First-principles data

| Crystal | Space group | Functional | Result |
|---|---|---|---|
| monoclinic RbMg₆(BF₄)F₁₂ | P2₁/m, #11 | r²SCAN | calculated density 3.00 g/cm3; energy relative to competing phases 41 meV/atom; energy of cohesion 4.95 eV per atom |
| orthorhombic Sr₆Rh | Pnma, #62 | r2SCAN+D3 | calculated density 3.14 g/cm3; energy relative to competing phases -15 meV/atom; Fermi-level density of states 0.64 per eV per atom |